Task: estimate the r²SCAN result for the Y3Si5/Si junction with Sc-first stacking and 1/3 of plane 1 occupied by In at a doping level of 2.5 × 10²⁰/cm³.
Answer: n-type barrier height φBn 0.339 eV, Fermi-level penetration into the slab's own bands 0.00 eV and base-10 logarithm of the contact resistivity to p-type material -8.53 Ω cm²